Relaxed structures from a DFT study of these cases:
- interstitial H in TiSi (Pnma)
- interstitial H next to a vacancy of Ti in TiSi (Pnma)
- off-center H on Si's site in TiSi (Pnma)

They can include metastable forms and reference structures, such as a clean host or a free molecule. Learned potentials proposed many of the starting structures, and made any amorphous part.

A periodic cell (HSi95Ti96), relaxed in r2SCAN:
192
Lattice="0 -10.8938 9.9812 0 10.8938 9.9812 -13.0156 0 -9.9812" pbc="T T T"
Si -12.725 -2.716 -6.756
Ti -10.907 -0.919 -6.85
Si -12.672 0.905 -6.735
Si -9.994 -0.798 -4.376
Ti -11.847 -2.692 -4.342
Ti -11.897 0.903 -4.33
Si -10.025 2.642 -4.324
Ti -11.854 4.517 -4.34
Si -6.793 -0.908 -3.213
Ti -8.627 -2.705 -3.141
Ti -8.613 0.905 -3.102
Ti -10.906 -4.531 -1.858
Ti -10.895 -0.909 -1.886
Ti -4.398 -0.905 -1.853
Ti -10.906 2.725 -1.865
Ti -10.906 6.351 -1.854
Si -12.727 -6.35 -1.773
Si -12.727 -2.718 -1.772
Si -6.222 -2.721 -1.773
Si -12.729 0.906 -1.77
Si -6.224 0.913 -1.78
Si -12.729 4.536 -1.77
Si -12.728 8.168 -1.77
Si -9.475 -6.348 -0.728
Si -9.478 -2.719 -0.725
Si -9.488 0.908 -0.719
Si -2.963 0.91 -0.72
Si -9.48 4.539 -0.721
Ti -7.653 -4.534 -0.64
Ti -7.654 -0.902 -0.642
Ti -7.659 2.72 -0.648
Ti -11.857 -9.991 0.642
Ti -11.866 -6.357 0.644
Ti -11.872 -2.725 0.643
Ti -5.362 -2.722 0.642
Ti -11.876 0.908 0.645
Ti -5.362 0.909 0.637
Ti -11.871 4.543 0.644
Ti -5.363 4.538 0.637
Ti -11.866 8.181 0.65
Si -10.043 -8.165 0.705
Si -10.048 -4.536 0.719
Si -10.053 -0.908 0.717
Si -3.537 -0.905 0.724
Si -10.052 2.725 0.721
Si -3.538 2.723 0.723
Si -10.046 6.359 0.724
Si -6.794 -4.54 1.777
Si -6.795 -0.907 1.772
Si -0.276 -0.898 1.786
Si -6.797 2.724 1.769
Si -6.795 6.356 1.771
Ti -8.617 -6.347 1.851
Ti -8.618 -2.723 1.854
Ti -2.104 -2.719 1.856
Ti -8.62 0.907 1.853
Ti -2.103 0.912 1.86
Ti -8.619 4.542 1.855
Ti -8.617 8.181 1.865
Ti -10.841 -8.205 3.141
Ti -10.902 -4.545 3.137
Ti -4.408 -4.547 3.138
Ti -10.908 -0.909 3.134
Ti -4.402 -0.907 3.136
Ti -10.908 2.726 3.135
Ti -4.401 2.724 3.135
Ti -10.904 6.362 3.141
Ti -4.398 6.352 3.134
Si -12.709 -6.367 3.224
Si -6.244 -6.373 3.227
Si -12.728 -2.727 3.218
Si -6.226 -2.725 3.218
Si -12.731 0.908 3.218
Si -6.225 0.909 3.215
Si -12.729 4.542 3.219
Si -6.224 4.54 3.215
Si -6.214 8.168 3.219
H -9.24 -9.268 3.439
Ti -7.734 -8.224 4.303
Si -9.488 -6.364 4.286
Si -2.971 -6.358 4.268
Ti -7.662 -4.547 4.349
Ti -1.148 -4.536 4.35
Si -9.477 -2.723 4.269
Si -2.972 -2.724 4.267
Ti -7.654 -0.908 4.349
Ti -1.153 -0.899 4.35
Si -9.476 0.908 4.266
Si -2.972 0.909 4.269
Ti -7.654 2.726 4.349
Si -9.477 4.541 4.269
Si -2.965 4.536 4.269
Ti -7.658 6.363 4.348
Si -9.481 8.193 4.282
Ti -1.144 2.715 4.35
Ti -7.627 9.951 4.36
Ti -5.378 -9.991 5.621
Ti -5.363 -6.358 5.629
Ti -11.87 -2.724 5.632
Ti -5.364 -2.726 5.63
Ti -11.871 0.908 5.631
Ti -5.364 0.909 5.629
Ti -11.868 4.545 5.631
Ti -5.363 4.543 5.63
Ti -5.363 8.172 5.63
Si -3.544 -8.174 5.712
Si -10.05 -4.539 5.714
Si -3.542 -4.541 5.711
Si -10.048 -0.907 5.711
Si -3.543 -0.908 5.713
Si -10.048 2.725 5.71
Si -3.541 2.724 5.714
Si -10.046 6.362 5.711
Si -3.539 6.355 5.711
Si -6.81 -8.174 6.738
Ti -8.631 -6.365 6.843
Ti -2.106 -6.353 6.843
Si -6.8 -4.545 6.76
Si -0.279 -4.53 6.76
Ti -8.617 -2.723 6.845
Ti -2.111 -2.725 6.845
Si -6.793 -0.909 6.762
Si -0.294 -0.907 6.766
Ti -8.614 0.909 6.839
Si -6.793 2.726 6.762
Si -0.293 2.721 6.768
Ti -8.616 4.542 6.84
Ti -2.11 4.54 6.848
Si -0.281 6.349 6.763
Si -6.798 6.361 6.764
Ti -2.106 8.169 6.845
Ti -2.116 0.908 6.852
Ti -4.401 -8.171 8.124
Ti -4.401 -4.545 8.125
Ti -10.906 -0.91 8.124
Ti -4.4 -0.91 8.127
Ti -10.904 2.725 8.124
Ti -4.4 2.725 8.127
Ti -4.398 6.356 8.127
Si -6.227 -6.362 8.199
Si -6.222 -2.728 8.204
Si -12.726 0.908 8.21
Si -6.222 0.908 8.205
Si -6.223 4.543 8.206
Si -2.964 -6.358 9.257
Ti -7.654 -4.544 9.337
Ti -1.141 -4.538 9.342
Si -9.475 -2.723 9.261
Si -2.968 -2.727 9.259
Ti -7.649 -0.912 9.335
Ti -1.148 -0.908 9.344
Si -9.471 0.906 9.25
Si -2.971 0.908 9.263
Ti -7.654 2.725 9.333
Ti -1.149 2.723 9.345
Si -2.97 4.541 9.262
Ti -1.144 6.354 9.343
Si -2.966 8.172 9.26
Ti -1.14 9.987 9.348
Ti -1.136 -8.17 9.35
Ti -5.361 -2.727 10.618
Ti -5.362 0.903 10.619
Ti -5.363 4.544 10.624
Si -3.537 -4.545 10.703
Si -10.034 -0.9 10.704
Si -3.539 -0.911 10.703
Si -3.542 2.724 10.706
Si -3.539 6.358 10.707
Si -6.786 2.726 11.739
Si -0.261 -8.181 11.769
Ti -2.099 -6.363 11.836
Si -0.281 -4.546 11.759
Ti -2.106 -2.729 11.836
Si -6.794 -0.91 11.752
Si -0.288 -0.909 11.757
Ti -8.603 0.93 11.81
Ti -2.11 0.908 11.837
Si -0.287 2.725 11.757
Ti -2.107 4.543 11.837
Si -0.283 6.361 11.758
Ti -4.401 -0.905 13.114
Ti -4.411 2.715 13.119
Si -6.255 0.898 13.2
Si -2.968 -2.724 14.249
Si -2.971 0.906 14.25
Ti -1.142 -4.546 14.331
Ti -1.145 -0.909 14.334
Ti -1.147 2.723 14.334
Si -3.54 -0.907 15.694
Si -0.285 -0.909 16.749
Si -0.284 2.726 16.748
Ti -2.107 0.909 16.828
